{"formula": "CaCu7O12", "sg": "Im-3, #204", "xc": "DFT (r2SCAN)", "magnetic moment [μ_B/atom]": 0.00}
{"formula": "Fe7Ni16B6", "sg": "F-43m, #216", "xc": "DFT (r2SCAN)", "magnetic moment [μ_B/atom]": 0.85}